First-principles data

Compound, Space group, System, Functional, Remark, Result
Cu7BiO12, No. 204, "neutral oxygen vacancy defect (Vac(O)), 40-atom cell, from the pure elements", DFT-PBEsol, -, formation energy E_f 1.0 eV
wurtzite InAs, No. 186, "selenium substitutional on indium (Se(In)), 1 in 18", HISS, doubtful, cell spin magnetic moment 1 μB